According to DFT-PBEsol, Hg4TeS3 (P-43m) has a unit cell dimension a of 6.038 Å.

According to BLYP, the (001) surface plane of rock-salt ZrN (Fm-3m, #225) (6.8 Å film) has a work function Φ of 2.03 eV. Measurements on ZrN (Fm-3m) find a work function of 3.9 eV.

At the RPBE level, the (11-20) surface plane of TiMoC (P3m1, #156) (4.5 Å film) (remark: doubtful: it includes the strain energy of another functional's geometry) shows a surface energy γ of 2.87 J m-2.

At the rev-vdW-DF2 level, a mercury-for-silver substitution (9-fold site) in RbAg<sub>4</sub>In<sub>6</sub> (P-6m2, #187) (25% Hg) shows a DOS near E<sub>F</sub> (about ±0.4 eV) of 0.363 states/eV per atom.

According to AM05, YSi2NbO8 (I-4) has a theoretical largest E<sub>g</sub> near the Fermi energy of 2.691 eV and a theoretical ε(lowest unoccupied) − ε(highest occupied) of 2.691 eV.

At the PBE+D3(BJ) level, a sheet of W2S3Se (Cm) (1 layer) (remark: doubtful) shows an IP of 5.28 eV.

According to MS2, the (110) surface plane of β-GaCo (16.3 Å film) has a DOS near E<sub>F</sub> (about ±0.2 eV) of 0.467 states/eV per atom.

According to DFT-PBEsol, a neutral nitrogen vacancy defect in B1 CrN (32-atom cell) (remark: not the ground state; doubtful) has an average outward relaxation of the first-neighbor shell around the defect of 0.106 Å and a largest displacement magnitude among host-lattice atoms of 0.106 Å.

At the PET-OMat-S (machine-learned potential) level, the (001) surface of rock-salt HfN (Fm-3m) (9.1 Å film) shows a surface energy γ of 1.10 J m-2.

According to DFT (r2SCAN), Ta<sub>3</sub>Al<sub>5</sub> (Pmmm, #47) has a DOS near E<sub>F</sub> (about ±0.4 eV) of 0.443 states/eV per atom.

According to DFT-PBEsol, the (100) surface plane of KGaF<sub>4</sub> (I-4m2, #119) (3.7 Å film) (remark: doubtful: the pseudopotential, basis or grid may have caused an error) has a surface energy γ of 0.11 J m-2.

At the DFT (LDA) level, CaCo<sub>2</sub>O<sub>4</sub> (Cmcm, #63) shows a unit cell dimension a of 2.896 Å, a unit-cell parameter b of 9.329 Å, a lattice parameter c of 9.346 Å, a crystallographic density D<sub>x</sub> of 5.837 g cm⁻³, an average nearest-neighbor distance ⟨d<sub>NN</sub>⟩ of 1.921 Å and an average distance d<sub>avg</sub> from Ca to the 8 nearest atoms of 2.338 Å.

At the DFT-PBEsol level, PtAuSn<sub>8</sub> (C222, #21) (remark: without LO-TO splitting) shows a maximum zone-center phonon frequency (no LO-TO splitting) of 151 cm-1.

At the DFT (LDA) level, ordered Ba<sub>0.25</sub>Sr<sub>0.75</sub>Cl<sub>2</sub> (Pm-3m, #221) shows an average electron effective mass of 0.37 m₀.

At the DFT-PBEsol level, MoPb<sub>2</sub> (P6<sub>4</sub>22, #181) shows an E<sub>form</sub> of 0.67 eV per atom.

According to RPBE, the (001) surface plane of PbBi (Fm-3m, #225) (9.6 Å film) has a work function Φ of 3.93 eV.

According to DFT-PBEsol, the (11-20) surface of GaAlNP (P3m1) (8.6 Å film) has an average nearest-neighbor distance ⟨d<sub>NN</sub>⟩ of 1.998 Å, a vertical distance between the film's topmost and bottommost nuclei of 8.031 Å and a smallest interatomic separation of 1.823 Å.

At the BLYP level, the (010) surface plane of HfSiO<sub>4</sub> (Cmmm, #65) (13.0 Å film) shows a theoretical bandgap energy of 1.55 eV. Measurements on bulk HfSiO4 (amorphous) find a band gap of 6.0 eV.

According to DFT-PBEsol, the (010) surface plane of Zr<sub>2</sub>Ti<sub>2</sub>CrN<sub>5</sub> (Immm, #71) (8.7 Å film) has a work function Φ of 3.01 eV.

According to SevenNet-0+D3(BJ) (machine-learned potential), In<sub>6</sub>Se<sub>5</sub>S (Cm, #8) has an E<sub>form</sub> of -0.52 eV per atom.

According to DFT-PBEsol, a neutral Pt vacancy (next to 1 Ir, 2 Ni, 1 Pt and 6 Si) in IrPt2Ni5Si8 (Pm) (32-atom cell) has an average outward relaxation of the first-neighbor shell around the defect of -0.074 Å and a largest displacement magnitude among host-lattice atoms of 0.203 Å.

According to DFT (r2SCAN), a neutral titanium vacancy defect (next to 6 N) in Zr<sub>2</sub>Ti<sub>2</sub>CN<sub>3</sub> (R3m, #160) (32-atom cell) has a DOS near E<sub>F</sub> (about ±0.4 eV) of 0.268 states/eV per atom.

At the DFT (r2SCAN) level, Cs2PdBr4 (P4/mmm) shows a theoretical largest E<sub>g</sub> near the Fermi energy of 1.712 eV and a theoretical ε(lowest unoccupied) − ε(highest occupied) of 1.672 eV.

According to MS2, the (100) surface plane of ordered Sn<sub>0.5</sub>Ge<sub>0.5</sub> (Fmmm, #69) (11.0 Å film) (remark: doubtful) has a DOS near E<sub>F</sub> (about ±0.2 eV) of 0.498 states/eV per atom.

At the r2SCAN+SOC level, the (11-20) surface of PtCuAl4 (R-3m) (8.2 Å film) (remark: doubtful: it includes the strain energy of another functional's geometry) shows a surface energy γ of 1.49 J m-2.

According to MACE-MPA-0 (machine-learned potential), the (001) surface plane of Sr<sub>2</sub>CuO<sub>4</sub> (I4/mmm, #139) (18.1 Å film) has a surface energy γ of 0.50 J m-2.

According to AM05, a neutral H interstitial in Na3HfF8 (Cmcm) (24-atom cell) has a theoretical largest E<sub>g</sub> near the Fermi energy of 5.630 eV and a theoretical ε(lowest unoccupied) − ε(highest occupied) of 1.103 eV.

According to DFT-PBEsol, a zirconium-for-scandium substitution in wolframite-type ScTaO<sub>4</sub> (P2/c, #13) (1 in 4) (remark: doubtful: it includes the strain energy of another functional's geometry) has a ΔE<sub>sub</sub> of 1.86 eV.

According to DFT (r2SCAN), MgZnCd<sub>4</sub>O<sub>6</sub> (P3m1, #156) has a theoretical bandgap energy of 0.50 eV.

According to DFT-PBE, ordered Li<sub>4</sub>Au<sub>2</sub>GaAs<sub>0.5</sub>P<sub>0.5</sub> (Pm, #6) (remark: doubtful: it includes the strain energy of another functional's geometry) has an E<sub>form</sub> of -0.52 eV per atom.

According to PET-OMat-S (machine-learned potential), the (100) surface of GeSiO4 (P-421m) (6.5 Å film) has a surface energy γ of 0.87 J m-2.

At the DFT (r2SCAN) level, a neutral phosphorus self-interstitial in marcasite RuP<sub>2</sub> (24-atom cell, Ru-rich) shows an E<sub>f</sub> of 6.19 eV.